Computed values

Within r²SCAN, neutral V_C (site 2 of 4) in NbSi3C4 [R3m] (32-atom cell, from the pure elements) is found to have a defect formation enthalpy ΔH_f of 1.01 eV. Within PET-OMAD-S (machine-learned potential), neutral V_Ta (site 2 of 2) in TaC [P6_3mc] (32-atom cell, Ta-rich) is found to have a defect formation enthalpy ΔH_f of 4.16 eV. Neutral C_i in C16 Zr2Ni (24-atom cell, Ni-rich) was studied in PW91 (remark: doubtful: it includes the strain energy of another functional's geometry), where its defect formation enthalpy ΔH_f equals 0.08 eV. Neutral V_Mo in WMoN2 [P3m1] (36-atom cell, from the pure elements) was studied in PET-OMat-S (machine-learned potential), where its defect formation enthalpy ΔH_f equals 2.09 eV. Within MACE-MPA-0 (machine-learned potential), neutral V_O (next to 1 Nb and 1 Ti) in Ba2TiNbO6 [P4/mmm] (30-atom cell, from the pure elements) is found to have a defect formation enthalpy ΔH_f of 5.88 eV. Neutral Ga_Al in GaAlPSb [R3m] (28-atom cell, from the pure elements) was studied in RPBE (remark: doubtful: it includes the strain energy of another functional's geometry), where its defect formation enthalpy ΔH_f equals 0.11 eV. Neutral V_C in wurtzite SiC (under -0.75% of biaxial strain in the (0001) plane, 48-atom cell, Si-rich) was studied in LDA (remark: doubtful: it includes the strain energy of another functional's geometry), where its defect formation enthalpy ΔH_f equals 4.34 eV. Within GGA-PBEsol, a neutral S vacancy in ZnS [P42/mnm] (32-atom cell, S-rich) is found to have a defect formation enthalpy ΔH_f of 3.49 eV. Neutral V_Se (next to 1 Bi and 5 Sb) in a sheet of BiSb3Se3Te3 (20-atom cell, from the pure elements) was studied in PBEsol+D3(BJ), where its defect formation enthalpy ΔH_f equals 2.15 eV. Within GGA-PBEsol, neutral V_Ge (site 4 of 5) in Ge7Si [Pmm2] (under +3% of biaxial strain in the (100) plane ({110} on the underlying cubic axes), 32-atom cell, Si-rich) is found to have a defect formation enthalpy ΔH_f of 3.24 eV. Within BLYP, a neutral Ge vacancy (site 4 of 4) in SnSi4CGe4 [Cm] (30-atom cell, from the pure elements) (remark: doubtful: it includes the strain energy of another functional's geometry) is found to have a defect formation enthalpy ΔH_f of 0.91 eV. Neutral V_Sb (site 1 of 3) in BiSb7 [R3m] (32-atom cell, Sb-rich) was studied in PBE+D3(BJ) (remark: doubtful: it includes the strain energy of another functional's geometry), where its defect formation enthalpy ΔH_f equals 1.90 eV. Neutral O_i in HfWC [P3m1] (27-atom cell, from the pure elements) was studied in LAK (remark: doubtful: it includes the strain energy of another functional's geometry), where its defect formation enthalpy ΔH_f equals -2.09 eV. Neutral H_i in SiGe [P3m1] (32-atom cell, Ge-rich) was studied in MACE-MPA-0 (machine-learned potential), where its defect formation enthalpy ΔH_f equals 1.01 eV. Neutral V_O in Hf2CO [R-3m] (28-atom cell, from the pure elements) was studied in r²SCAN, where its defect formation enthalpy ΔH_f equals 4.70 eV. Neutral V_Re in MoReS2Te2 [Imm2] (24-atom cell, from the pure elements) was studied in GGA-PBEsol, where its defect formation enthalpy ΔH_f equals 2.39 eV. Neutral V_Cr in CrFeO3 [R-3] (40-atom cell, from the pure elements) was studied in GGA-PBE, where its defect formation enthalpy ΔH_f equals 4.62 eV. Within GGA-PBEsol, neutral V_O in CdFeO2 [R-3m] (28-atom cell, from the pure elements) (remark: doubtful: it includes the strain energy of another functional's geometry) is found to have a defect formation enthalpy ΔH_f of 3.23 eV. Neutral V_Ge (site 2 of 2) in Ge5SiN8 [I-4] (28-atom cell, from the pure elements) was studied in GGA-PBE (remark: doubtful: it includes the strain energy of another functional's geometry), where its defect formation enthalpy ΔH_f equals 7.25 eV. Neutral H_i in MoAl12 [Im-3] (26-atom cell, Mo-rich) was studied in LDA (remark: doubtful: it includes the strain energy of another functional's geometry), where its defect formation enthalpy ΔH_f equals 0.16 eV. Within PET-MAD-S 1.6 (machine-learned potential), neutral Sb_i in GeBi3SbSe7 [P3m1] (36-atom cell, from the pure elements) (remark: doubtful: it includes the strain energy of another functional's geometry) is found to have a defect formation enthalpy ΔH_f of 2.74 eV. A neutral H interstitial in A-type Y2O3 [P-3m1] (under +1% of biaxial strain in the (0001) plane, 30-atom cell, O-rich) was studied in GGA-PBE, where its defect formation enthalpy ΔH_f equals 2.48 eV. Within WC, neutral Li_i in θ-Al2O3 [C2/m] (30-atom cell, Al-rich) (remark: doubtful: it includes the strain energy of another functional's geometry) is found to have a defect formation enthalpy ΔH_f of 2.84 eV. Neutral V_W (next to 8 W) in Nb2W3 [I4/mmm] (25-atom cell, W-rich) was studied in r²SCAN, where its defect formation enthalpy ΔH_f equals 4.78 eV. Neutral S_Pb in Pb2SSe [R-3m] (28-atom cell, from the pure elements) was studied in LDA (remark: doubtful: it includes the strain energy of another functional's geometry), where its defect formation enthalpy ΔH_f equals 2.32 eV. Within PET-OMat-S (machine-learned potential), neutral W_Mo (site 2 of 2) in WMo3Te8 [P-6m2] (36-atom cell, from the pure elements) (remark: doubtful: it includes the strain energy of another functional's geometry) is found to have a defect formation enthalpy ΔH_f of 0.59 eV. Within LDA, neutral Zn_i in MgZn2O3 [P3m1] (36-atom cell, from the pure elements) (remark: doubtful: it includes the strain energy of another functional's geometry) is found to have a defect formation enthalpy ΔH_f of 3.19 eV. Within GGA-PBE, neutral Al_In in InAl3N4 [Pm] (32-atom cell, from the pure elements) is found to have a defect formation enthalpy ΔH_f of -3.41 eV. Neutral V_W in WMoS2Te2 [P-6m2] (24-atom cell, from the pure elements) was studied in MACE-MPA-0 (machine-learned potential) (remark: doubtful: it includes the strain energy of another functional's geometry), where its defect formation enthalpy ΔH_f equals 3.59 eV. Within SevenNet-l3i5 (machine-learned potential), neutral Ge_Hf in scheelite-type HfGeO4 (24-atom cell, from the pure elements) is found to have a defect formation enthalpy ΔH_f of 8.11 eV. Within rSCAN, a neutral Al-on-Ga antisite (site 2 of 2) in GaAlN2 [P3m1] (32-atom cell, from the pure elements) (remark: doubtful: it includes the strain energy of another functional's geometry) is found to have a defect formation enthalpy ΔH_f of -1.98 eV. Within r²SCAN, neutral Fe_Ru in RuFeS4 [P2/m] (under +1.5% of biaxial strain in the (010) plane (on the ordered crystal's own axes), 24-atom cell, from the pure elements) (remark: doubtful: it includes the strain energy of another functional's geometry) is found to have a defect formation enthalpy ΔH_f of 0.37 eV.